Simulation summary

hydrogenated amorphous silicon (a-Si:H) containing 10% hydrogen (H₁₂Si₁₀₈ supercell), one Kr atom, energetically preferred site in one glass model, centered 2.16 Å from the nearest atom of the unperturbed network, closest approach Kr–H at 2.54 Å by r²SCAN+rVV10 (remark: not checked against measurements; a learned potential made the glass) => E(host + dissolved gas) − E(host) − E(free gas) 0.31 eV, solution-energy zero-point correction ΔE_ZPE 0.02 eV
Ti₂AlN (P6₃/mmc, hexagonal), niobium incorporated on the aluminum sublattice by r²SCAN (remark: not checked against measurements) => heat of solution of niobium (references: bulk Nb and bulk Al) 1.13 eV
TiTaN₂ (I4₁/amd, tetragonal), indium incorporated on the titanium sublattice, alloy with an ordered atomic arrangement by RPBE on r²SCAN geometries (remark: not checked against measurements) => heat of solution of indium (references: bulk In and bulk Ti) 5.60 eV
ScAl (Pm-3m, cubic), calcium incorporated on the scandium sublattice by r²SCAN (remark: not checked against measurements) => heat of solution of calcium (references: bulk Ca and bulk Sc) 0.90 eV
MoSi₂ (I4/mmm, tetragonal), yttrium incorporated on the silicon sublattice by optB86b-vdW on r²SCAN geometries (remark: not checked against measurements; may not be converged with the cell's size) => heat of solution of yttrium (references: bulk Y and bulk Si) 2.74 eV
Mo₂C (Pbcn, orthorhombic), zirconium incorporated on the molybdenum sublattice by optB86b-vdW on r²SCAN geometries (remark: not checked against measurements) => heat of solution of zirconium (references: bulk Zr and bulk Mo) -0.85 eV
P atom inserted into amorphous Ni₅₀Ta₅₀, relaxed from the largest voids, site-averaged by r²SCAN (remark: not checked against measurements; a learned potential made the glass) => E_sol (ref. bulk P) -1.56 eV, saddle-point solution energy of the lowest-barrier hop vs. bulk P -0.33 eV
LaAlO₃ (amorphous), one H2O molecule, energetically preferred site in one glass model, centered 2.27 Å from the nearest atom of the unperturbed network, closest approach H–O at 1.53 Å by rev-vdW-DF2 on r²SCAN+rVV10 geometries (remark: not checked against measurements; a learned potential made the glass; for the intact gas, which may also react with the glass) => E(host + dissolved gas) − E(host) − E(free gas) -0.88 eV
one Ag interstitial in porous carbon-doped oxide (SiCOH) with a methyl-to-Si ratio of 2/3, charge state q = -1, electron chemical potential at midgap, average over the cells' most stable sites by HSE06 on r²SCAN geometries (remark: not checked against measurements; the glass is a bond-switching model) => E_sol vs. isolated Ag atom 2.04 eV
RhSi (Pnma, orthorhombic), platinum incorporated on the rhodium sublattice by PBEsol on r²SCAN geometries (remark: not checked against measurements) => heat of solution of platinum (references: bulk Pt and bulk Rh) 0.21 eV
interstitial Sn in a-SiCN:H with 21 at.% H, total cell charge 0, mean over cells of the lowest-energy site by PBEsol on r²SCAN geometries (remark: not checked against measurements; the glass is a bond-switching model; the guest binds to a flaw of the glass in some cells; the glass settled further in some cells; this method may prefer other sites) => E_sol (ref. bulk Sn) 1.13 eV, E_sol vs. isolated Sn atom -2.44 eV
Ni₃Si (Pm-3m, cubic), interstitial chlorine atom, lowest-energy site, Cl referenced to gas-phase Cl₂ by r²SCAN+rVV10 on rescaled r²SCAN geometries (remark: not checked against measurements; the small cell strains the interstitial, raising its energy) => energy of solution ΔE_sol (ZPE not included) 6.54 eV, energy of dissolution (r2SCAN ZPVE included) 6.59 eV